Computed values

Q: What does PBEsol give for YBi3O4Se2 (space group Amm2) (-0.5% biaxial strain in the (001) plane)?
A: The strain-induced change in total energy is 0.601 meV/atom and the mean biaxial stress (tension positive) is -1.088 GPa.

Q: What does rev-vdW-DF2 give for Se2S (space group C2) (-1.2% biaxial strain in the (010) plane)?
A: The strain-induced change in total energy is 1.480 meV/atom and the mean biaxial stress (tension positive) is -0.779 GPa.

Q: What does PBEsol give for MgV2O6 (space group C2/m) (-2.4% uniaxial strain along [100]) (remark: doubtful: a label or description may not fit the structure that was computed)?
A: The strain-induced change in total energy is 0.682 meV/atom and the uniaxial stress (tension positive) is -0.676 GPa.

Q: What does PBEsol give for rhombohedral Al₂O₃ (space group R3m) ((0001) biaxial strain, ε = +1.5%)?
A: The strain-induced change in total energy is 6.614 meV/atom and the mean biaxial stress (tension positive) is 7.688 GPa.

Q: What does r²SCAN give for AlP (space group P42/mnm) (+3% uniaxial strain along [001], other dimensions held)?
A: The strain-induced change in total energy is 9.989 meV/atom and the uniaxial stress (tension positive) is 4.869 GPa.

Q: What does PBEsol give for rhombohedral ordered Ga₀.₅Al₀.₅N (space group R3m) (biaxially strained by +2% in the (0001) plane, cell otherwise fixed)?
A: The strain-induced change in total energy is 12.81 meV/atom and the mean biaxial stress (tension positive) is 9.181 GPa.

Task: estimate the r²SCAN result for monoclinic Au₂CsK₂P₂Rb (space group Pm) ((001) biaxial strain, ε = +2%).
Answer: strain-induced change in total energy 1.501 meV/atom and mean biaxial stress (tension positive) 0.370 GPa

Task: estimate the AM05 result for gamma-TeO2 (space group P212121) (-1.2% uniaxial strain along [100]).
Answer: strain-induced change in total energy 0.534 meV/atom and uniaxial stress (tension positive) -0.556 GPa